Calculated properties

Formula  Symmetry  Case  Method  Remark  Result
monoclinic Sn2CdTe3  C2/c  on the lattice of Sn2GeTe3  BEEF-vdW  -  DOS near E_F (about ±0.4 eV) 0.186 states/eV per atom
hexagonal ScLiO2  P6_3/mmc  -  HSE06  -  electron effective mass m* 0.58 m₀
monoclinic C2H8IN  C2/m  at 1.5 GPa  r2SCAN+D3(BJ)  -  electron effective mass m* 0.79 m₀
Na2ZrSeO6  R-3  +2% biaxial strain in the (0001) plane, other dimensions held  HSE06  doubtful: two programs disagree under PBEsol  E_strained − E_unstrained 9.379 meV per atom